m-hafnium oxide, interstitial C atom (C_{i}), spin magnetic moments of 0 and 1 μB in charge states +4 and +3, respectively, metastable in charge state +3; HISS + one-dimensional multiphonon theory with HSE06 coupling (remark: one charge is never the lowest (negative U); the carrier changes its orbital on the way; from an extrapolated curve; near or past the s-wave limit, so it only shows fast capture; such values missed their lab check badly, and real capture can be far faster); direct MPE electron capture cross section at 300 K (initial charge +4) 5e-13 cm²